Simulation summary

| Compound | Space group | Case | Functional | Result |
|---|---|---|---|---|
| SrCaAu2 | Fm-3m | wavelength: 633, thickness: 10 | DFT (PBEsol) | CIELAB yellow-blue coordinate b* -8; C* (CIE L*C*h) 18; total solar absorptance of a smooth, flat surface 37 %; T_vis (daylight, 10 nm thick film) 57 %; hyperbolic bandwidth 0.00 eV; reflectivity difference ΔR between polarisations at λ = 633 nm 0 points |
| monoclinic ordered Ga0.8Al0.2Sb0.2P0.8 | Cm | - | an optimally tuned hybrid (PBE-based, with a spin-orbit correction) | calculated difference between the minimum direct gap and the fundamental gap with the optimally tuned hybrid functional 0.08 eV |
| cubic AlPdLi2 | F-43m | - | r²SCAN, from the optical spectrum | free-carrier plasma frequency ωp 7.63 eV |
| Na3Hg6Sn4F23 | Cm | - | an independent-particle absorption spectrum (r²SCAN, shifted to HSE06's gap) | birefringence at 589 nm 0.571; real refractive index (589 nm) 1.83; calculated offset of the absorption edge above Eg 0.18 eV |
| monoclinic Nb2Zr3Si3C | Pc | - | DFT (r2SCAN) | volume per atom 16 Å3/atom |
| TiMoSi4 | F222 | - | DFT (r2SCAN) | net magnetization 0.0 μB per atom |
| Ge4As2Te7 | R-3m | - | r²SCAN+rVV10 | hole effective mass in the heaviest direction 3.73 m₀; separation ΔE between the top valence band and the next lower band at the hole band edge 0.53 eV; minimum energy separation to the next conduction band for states near the CBM 0.00 eV; smallest energy separation to the next band among states near the valence band maximum 0.31 eV; averaged effective mass of the heavier carrier type (electron or hole) 0.16 m₀ |
| orthorhombic ordered SnSe0.5S0.5 | Pmn21 | - | DFT (r2SCAN) | electron effective mass 0.19 m₀ |